Simulation summary

PBEsol run on La2Cu2Ga in P4/mbm, (101) surface, 7.0 Å film finished: work function = 2.9 eV
HSE06 run on GaNTi2 MAX phase (remark: doubtful: it includes the strain energy of another functional's geometry) finished: formation energy = -1.3 eV/atom
HSE06 run on CdHgOSe in Pca21 (remark: doubtful: it includes the strain energy of another functional's geometry) finished: formation energy = -0.6 eV/atom
sX-LDA run on Br6NaRb2Rh, thin (10-10)-oriented layer, ≈13-Å-thick layer with the outermost Rb substituted by Cs, indices in the ordered crystal's lattice basis finished: electron affinity = 3.4 eV
PBEsol+D3 run on trigonal Al3As2GaP2 in #156, (11-20) surface, 9.8 Å thick film finished: electron affinity = 4.0 eV
PBEsol run on Fe2Si in P-3m1 finished: lattice constant a = 3.883 Å, lattice constant c = 4.776 Å, density = 7.443 g/cm³, mean distance to the nearest neighbour = 2.358 Å, shortest distance between two atoms = 2.344 Å; vs experiment: a = 4.05, c = 5.09 Å (hexagonal); Fe2Si (phase not stated): density = 7 g/cm³
r2SCAN run on rhombohedral Ba3Cr2O8 (barium chromate(V)) in #166, La-on-Ba substitution (6-fold site), 1 of 6 replaced (remark: doubtful: the cells may differ in a second way, such as a distortion that only some of them made, so their differences needn't come from the stated change) finished: density of states within about 0.4 eV of the Fermi level = 0.302 states/eV per atom
r2SCAN run on tetragonal Nb8Ni in #139, (1 1 0) surface, 13.5 Å thick film finished: mean distance to the nearest neighbour = 2.745 Å, distance between the film's outermost nuclei = 11.19 Å, shortest distance between two atoms = 2.681 Å
r2SCAN run on monoclinic CuInY4 in #11 finished: lattice constant a = 5.302 Å, lattice constant b = 7.135 Å, lattice constant c = 8.689 Å, density = 5.470 g/cm³, mean distance to the nearest neighbour = 2.902 Å, β of the conventional cell = 99.45 °
r2SCAN+SOC run on monoclinic Au9Ca2Sn in #12, Cd-on-Au substitution (6-fold site), 1 of 27 replaced (remark: doubtful: the cells may differ in a second way, such as a distortion that only some of them made, so their differences needn't come from the stated change) finished: density of states within about 0.4 eV of the Fermi level = 0.345 states/eV per atom
r2SCAN run on CaAuGa6 in P4/mmm, Cd substituting for Au, 1 in 4 finished: lattice constant a = 4.480 Å, lattice constant c = 7.913 Å, mean distance from the doped site to its 8 nearest neighbours = 2.718 Å, change in volume per atom = 1.908 %
HSE06 run on orthorhombic BiInS3 in #62, (0 0 1) surface, 19.5 Å thick film finished: ionization energy = 6.5 eV
r2SCAN+D3(BJ) run on wolframite-type scandium tantalate, Ge-on-Sc substitution, 1 of 4 replaced finished: substitution energy = 7.6 eV
HSE06 run on BeCN2 in I-4m2, (100) surface, 14.8 Å film finished: calculated smallest direct gap = 5.520 eV
r2SCAN run on Lu5Tl3 in P63/mcm finished: density of states within about 0.4 eV of the Fermi level = 0.848 states/eV per atom
HSE06 run on trigonal CoCu2Ni in #156 finished: density of states within about 0.4 eV of the Fermi level = 0.398 states/eV per atom, spin polarisation near the Fermi level = -42.36 %, largest spin moment on one atom = 2.130 μB
HISS run on orthorhombic Na2PtS2 in #36 finished: calculated smallest direct gap = 3.411 eV
AM05 run on monoclinic AlCl5Y4 in #12, (0 1 0) surface, 7.5 Å thick film (remark: doubtful: it includes the strain energy of another functional's geometry) finished: surface energy = 0.7 J/m2
LAK run on paraelectric barium monoaluminate (remark: doubtful: it includes the strain energy of another functional's geometry) finished: formation energy = -3.4 eV/atom; vs experiment: BaAl2O4 (hexagonal, P63): formation enthalpy = -2324.2 kJ/mol (298 K)
r2SCAN run on SnGe4Si in Pm, neutral Si-on-Ge antisite (site 2 of 8), 24-atom cell, from the pure elements finished: formation energy = 0.0 eV
r2SCAN run on monoclinic Cs2I4InRb in #10, Hg-on-In substitution, 1 of 4 replaced finished: substitution energy = 1.3 eV
PBEsol run on rhombohedral Ni2RhSc4Zn in #166, Ga-on-Zn substitution, 1 of 4 replaced finished: density of states within about 0.4 eV of the Fermi level = 0.673 states/eV per atom
B3PW91 run on CaPb2Te3 in P-3m1 finished: calculated widest gap near the Fermi level = 1.924 eV, calculated gap between filled and empty levels = 1.924 eV
HISS run on AuAlS2 in P2/c, (110) surface, 12.6 Å film finished: ionization energy = 6.9 eV
HSE06 run on stannite Cu2HgSiTe4 in #121, Pt-on-Si substitution, 1 of 5 replaced (remark: doubtful) finished: calculated widest gap near the Fermi level = 0.207 eV, calculated gap between filled and empty levels = 0.207 eV
r2SCAN run on rhombohedral AsGa2In5P6 in #160, neutral vacancy on the In sublattice (site 1 of 5), 42-atom supercell, elemental reference states (remark: doubtful) finished: formation energy = 4.6 eV
r2SCAN+SOC run on CaLaPd5P2 in P4/mmm, Y substituting for La, 1 in 4 (remark: doubtful: it includes the strain energy of another functional's geometry) finished: substitution energy = 0.1 eV
HSE06 run on tetragonal InMg9Sn2 in #123, Zn-on-In substitution, 1 of 4 replaced (remark: doubtful: it includes the strain energy of another functional's geometry) finished: substitution energy = 0.4 eV
r2SCAN run on orthorhombic ordered In0.25Al0.75N in #38, neutral vacancy on the Al sublattice (site 2 of 2), 32-atom supercell, elemental reference states finished: formation energy = 8.8 eV
PBEsol run on hexagonal AuBi2Mg6 in #189, (10-10) surface, 13.2 Å thick film finished: density of states within about 0.2 eV of the Fermi level = 0.188 states/eV per atom
HSE06 run on monoclinic BaCaLa2Rh in #10 finished: density of states within about 0.4 eV of the Fermi level = 0.780 states/eV per atom
r2SCAN run on monoclinic Ag2Al2SSe3 in #5, (1 0 0) surface, 5.4 Å thick film finished: electron affinity = 4.7 eV